Simulation summary

With r2SCAN+rVV10, we obtain for monoclinic Ba₄GeI₄ (space group C2/m) (at T = 300 K) a v_median of heat carriers along the axis of smallest κ of 0.98 km s⁻¹ and a median relaxation time τ of the heat carriers in the most thermally resistive direction of 17 ps.